First-principles data

crystal; theory; remark; thermochemical threshold energy at 0 K [eV]
the gas-phase dissociative ionization e⁻ + Sb(vinyl)2 → Sb(vinyl) + C2H3⁺ + 2 e⁻; CCSD(T)//ωB97X-D3(BJ); not checked against measurements; 11.28
the gas-phase dissociative ionization e⁻ + TeBr3 → TeBr2⁺ + Br + 2 e⁻; PBE0-D3(BJ)//ωB97X-D3(BJ); not checked against measurements; 9.76